| Compound | Symmetry | Functional | Result |
|---|---|---|---|
| magnesium molybdenum oxide MgMoO4 | Cmcm, #63 | r²SCAN shifted to the HSE06 gap | onset of direct absorption at 1 per μm 5.50 eV; computed onset above band gap 0.07 eV; onset of direct absorption at 10 per μm 5.73 eV; direct absorption at 589 nm 0.00 per μm; efficiency of an ideal solar cell 0.5 μm thick by direct absorption 0.0 % |
| distorted infinite-layer CaFeO2 | - | r²SCAN+U | mean electron mass 0.55 electron masses |
| SrGa3(BO3)4 | R32 | DFT-r2SCAN | quadrupole coupling size (Ga) 13.9 MHz; highest NQR line (Ga) 6.97 MHz |
| In5Bi6 intermetallic | Immm, #71 | r²SCAN+rVV10 | states at Fermi level with spin-orbit coupling 0.44 per eV per atom |
| Dy5(BO3)2F9 | C2/c, #15 | DFT-r2SCAN | shear modulus 61.9 GPa; Young's modulus 161 GPa; Poisson ratio 0.30; density 7.31 g/cm³; hydrostatic bulk modulus 129 GPa; universal anisotropy index 0.48 |
| ScAgInSn | Pmmm | DFT-r2SCAN | mean Bader basin volume (Sc) 12.4 Å³; mean Bader basin volume (Ag) 22.0 Å³; mean Bader basin volume (In) 23.3 Å³; mean Bader basin volume (Sn) 27.0 Å³ |
| zinc tin tungsten oxide ZnSnWO6 | P-31c, #163 | DFT-r2SCAN | shear modulus 89.2 GPa; Young's modulus 233 GPa; Poisson ratio 0.31; density 7.67 g/cm³; hydrostatic bulk modulus 200 GPa; universal anisotropy index 0.14 |
| thallium cobalt bromide Tl2Co3Br8 | C2/m, #12 | DFT-HSE06 | sizes of the largest moments within atomic spheres (Co) 2.68 μB |
| Li2Ba2TeO6 | R-3m | DFT-r2SCAN | electron density of states mass 0.52 m_e; effective density of conduction states at 300 K 9.5e+18 per cm³; distance to the next conduction band 1.73 eV; hole mass 2.5 m_e; hole density of states mass 3.2 m_e; effective density of valence states at 300 K 1.4e+20 per cm³ |
| Fe2SbCl8 | C2/m | DFT-HSE06 | sizes of the largest moments within atomic spheres (Fe) 3.63 μB; sizes of the largest moments within atomic spheres (Cl) 0.12 μB |
| La6TiGe2S14 | P3, #143 | r²SCAN shifted to the HSE06 gap | refractive index at 589 nm (across c) 2.71; refractive index at 589 nm (along c) 2.60 |
| ZrPdAl2 intermetallic | P4/mmm, #123 | DFT-r2SCAN | absorption of a small sphere in water (400 to 700 nm) 17 μm²/μm³; absorption of a small sphere in water (700 to 1350 nm) 5.5 μm²/μm³ |
| calcium cobalt silver phosphide CaCoAgP | P4/nmm, #129 | DFT-r2SCAN | volume 18.4 Å³ per atom |
| Fr2RbBr3 | P-3m1 | DFT-HSE06 | computed least direct gap 5.15 eV; computed band gap with spin-orbit coupling 4.92 eV; computed least direct gap with spin-orbit coupling 4.94 eV |
| rhodium telluride Rh3Te2 | Cmcm, #63 | DFT-r2SCAN | shear modulus 56.1 GPa; Young's modulus 151 GPa; Poisson ratio 0.34; density 10.4 g/cm³; hydrostatic bulk modulus 160 GPa; universal anisotropy index 0.16 |
| NiPd2Au intermetallic | P4/mmm, #123 | DFT-r2SCAN | states at Fermi level with spin-orbit coupling 0.77 per eV per atom |